formula	system	functional	remark	length of the shortest silicon–cobalt bond [Å]	max. Si-Co bond distance [Å]	length of the shortest silicon–silicon bond [Å]	longest Si–Si bond length [Å]	distance from surface Si to the bonded C atom of the adsorbate [Å]
adsorbate-free CoSi2(111) cut to expose an intact Si-Co-Si sandwich layer	surface Si atom (bonded to 3 Co and 3 Si, and to C of the adsorbate; level with the adsorbate-free surface's top heavy atom; one of 2 alike) beside reacted AlMe3 (split into CH3Al (on Co and Si) and 2 × CH3 (on Si)), areal coverage of 0.91 per square nanometer	r2SCAN+rVV10	other products may be lower	2.33	2.36	2.55	2.58	1.89